an α-In2Se3-type monolayer of Ga2S3 (at -4% biaxial strain, uniform polarization reversal at fixed lattice, at the transition state) was studied in r²SCAN+rVV10 (remark: not checked against measurements), where its shortest Ga-S distance (Ga with 6 neighbors) equals 2.27 Å and its longest Ga-S distance (Ga with 6 neighbors) equals 3.01 Å.